## Zr₂Ti₂CuAg (Pm, #6)
DFT-PBEsol results
density of states within about 0.4 eV of the Fermi level: 0.842 states/eV per atom
energy of mixing from ZrTiAg and ZrTiCu in the I4mm structure: 22.25 meV/atom

## Au₄GaSnSb₂ (I4/mmm, #139), neutral missing Sb atom, supercell of 32 atoms
DFT-PBEsol results
density of states within about 0.4 eV of the Fermi level: 0.442 states/eV per atom